r2SCAN+rVV10 run on amorphous phase of Y2Si2O7, reaction Y-O + NH3 → Y-NH2 + H-O of one molecule with one Y-O bond, representative Y–O bond of 2.37 Å, attacked Y 7-coordinated by O, leaving O bonded to 1 Si and 2 Y at 87° and 129° to the bond, reactant complex with the molecule alongside (remark: a learned potential made the glass; other bonds change too) finished: Bader charge of the attacked Y = 2.26 e, Bader charge of the leaving O = -1.55 e, Bader charge of the molecule's N = -1.56 e, Bader charge of the transferred H = 0.48 e